Calculated properties

When [InCl2(OH)(H2O)3]⁰(aq) (oct., spin mult. 1) is calculated with B3LYP-D4/C-PCM with no outer waters, the length of the O–H bond to the most positive H atom is 0.973 Å, the zero-point vibrational energy (ZPVE) is 229.2 kJ/mol and the CN of In is 6.